Calculated properties

| Compound | Symmetry | Method | Result |
|---|---|---|---|
| Bi2MnCrO6 | P1 | r2SCAN+U | effective mass mn* for electrons 10° away from the a axis 0.66 m_0; electron effective mass me* (10° off the b-axis) 0.73 m_0; electron m* at 2° relative to the a–b plane normal 14 m_0 |
| SrAl₂C₂ | P-3m1 | r²SCAN | electron effective mass in the ab plane 0.29 m_0; me* along c 0.99 m_0 |
| AcAgMo2O8 | P-3m1 | r²SCAN | electron effective mass in the ab plane 3.9 m_0; me* along c 7.3 m_0 |
| CaMn2P2 | P-3m1 | r²SCAN | electron effective mass in the ab plane 0.57 m_0; me* along c 6.1 m_0 |
| Na₂LaYS₄ | P2/m | r²SCAN | electron effective mass me* at 8° from c 0.56 m_0; electron effective mass along b 0.66 m_0; mn* at 8° to the bc-plane normal 0.85 m_0 |
| Rb₂Na₃H₅ | C2/m | r²SCAN | effective mass mn* for electrons 10° away from the a axis 0.38 m_0; electron m* at 10° relative to the a–b plane normal 0.78 m_0; electron effective mass along b 0.80 m_0 |
| NaMnInCl₄ | P2₁/m | r2SCAN+U+rVV10 | electron m* at 6° relative to the a–b plane normal 0.90 m_0; electron effective mass along b 1.1 m_0; effective mass mn* for electrons 6° away from the a axis 2.5 m_0 |
| Rb₂Na₂ThTe₄ | C2/m | r2SCAN+rVV10 | electron effective mass along b 0.44 m_0; me* along c 0.66 m_0 |
| Sr₆N₃H₂I | P-3m1 | r²SCAN | electron effective mass in the ab plane 0.81 m_0; me* along c 1.6 m_0 |
| Ba₄Ru₃PoO₁₂ | C2/m | r²SCAN | electron effective mass along b 3.1 m_0; me* at 8° from [101] 11 m_0 |
| Cs₂CdZn₂S₄ | C2/m | r2SCAN+rVV10 | electron effective mass along b 0.25 m_0; me* at 9° from [10−1] 0.28 m_0; me* at 30° from [101] 0.32 m_0 |
| Rb₂YbMgBi₂ | P-4m2 | r2SCAN+rVV10 | electron effective mass in the ab plane 0.42 m_0; me* along c 0.51 m_0 |
| C₁₃H₁₀ClFO₃S₂ | P-1 | r2SCAN+rVV10 | me* at 15° from [1−10] 3.0 m_0; electron effective mass me* at 18° from c 5.0 m_0; me* at 23° from [110] 9.5 m_0 |
| IrSiTe | P21/c | r²SCAN | effective mass mn* for electrons 21° away from the a axis 0.89 m_0; electron effective mass along b 0.97 m_0; electron m* at 21° relative to the a–b plane normal 1.4 m_0 |
| Cd3(TeO3)2Cl2 | C2/m | r2SCAN+rVV10 | mn* at 14° to the bc-plane normal 0.36 m_0; electron effective mass me* at 14° from c 1.6 m_0; electron effective mass along b 2.8 m_0 |
| Ba4RhO6 | R-3c | r²SCAN | electron effective mass in the ab plane 25 m_0 |
| Ba₂ZnSnSe₅ | Cmc2₁ | r2SCAN+rVV10 | conduction-band effective mass along a 0.22 m_0; me* along c 0.26 m_0; electron effective mass along b 0.27 m_0 |
| Cs2CrCl5 | P4/mmm | r2SCAN+U+rVV10 | me* along c 0.34 m_0 |
| Mg₄W₂O₉ | C2/c | r2SCAN+U | electron m* at 4° relative to the a–b plane normal 4.7 m_0; electron effective mass along b 4.9 m_0; effective mass mn* for electrons 4° away from the a axis 7.2 m_0 |
| HoB₁₂H₁₂ | C2/c | r²SCAN | electron effective mass along b 1.1 m_0; mn* at 16° to the bc-plane normal 1.8 m_0; electron effective mass me* at 16° from c 3.2 m_0 |
| Cs2RbMn2Cl7 | I4/mmm | r2SCAN+U+rVV10 | electron effective mass in the ab plane 1.3 m_0; me* along c 28 m_0 |
| SrSn(PO₄)₂ | C2/m | r²SCAN | electron effective mass along b 0.50 m_0; effective mass mn* for electrons 13° away from the a axis 0.78 m_0; electron m* at 13° relative to the a–b plane normal 0.85 m_0 |
| RbPN₂ | C2/c | r²SCAN | electron m* at 2° relative to the a–b plane normal 0.37 m_0; effective mass mn* for electrons 2° away from the a axis 0.47 m_0; electron effective mass along b 0.55 m_0 |
| TlSnVCl₆ | P312 | r2SCAN+U+rVV10 | electron effective mass in the ab plane 3.4 m_0; me* along c 5.2 m_0 |